r²SCAN+rVV10 gives a top Sc atom (originally bonded to 6 F) carrying 2 Br (the surface has 2 F fewer) on ScF$_3$(100) (6-fold coordinated site) (surface area of 1.62 nm² per cell) an atoms-in-molecules (AIM) Bader charge of Sc of 2.18 e, a total Bader charge of the ligands of -1.36 e, a Sc atom outward displacement of -0.27 Å, a shortest Sc–surface bond length of 2.01 Å and a number of surface bonds retained by the Sc atom of 4.